First-principles data

Sr<sub>2</sub>GaO<sub>4</sub> (space group I4/mmm); HSE06 hybrid DFT; cell volume per atom: 14 A^3/atom
Ti<sub>4</sub>GaGeN<sub>2</sub> (space group P-6m2); PBEsol+DMFT; largest persistent d-electron local moment in the paramagnet: 0.110 Bohr magnetons; max. instantaneous d moment: 1.561 Bohr magnetons; QP mass enhancement: 1.171
Sc<sub>3</sub>NbO (space group Pm-3m); DFT (PBEsol); DOS within ~0.4 eV of E<sub>F</sub>: 1.051 states/eV per atom
Ba2CoIr3Cu2 (space group Pm); DFT (PBEsol); cell volume per atom: 22 A^3/atom
Mn (space group R-3m), (0001) biaxial strain, ε = -1%; r2SCAN meta-GGA; DOS within ~0.2 eV of E<sub>F</sub>: 1.284 states/eV per atom; mean magnitude of the group velocity on the Fermi surface: 3.028 10⁵ m/s; strain energy: 4.260 meV per atom; half-trace of the in-plane stress tensor (compression negative): -6.809 GPa
CaNi (space group P6<sub>3</sub>/mmc); revTPSS (remark: doubtful: it includes the strain energy of another functional's geometry); E<sub>form</sub>: 0.1 eV per atom
AgBO<sub>2</sub> (space group Cc); DFT-LDA (remark: doubtful: it includes the strain energy of another functional's geometry); E<sub>form</sub>: -1.7 eV per atom
Zr<sub>2</sub>AgCu (space group P4/mmm); SOGGA; K<sub>0</sub>: 121 GPa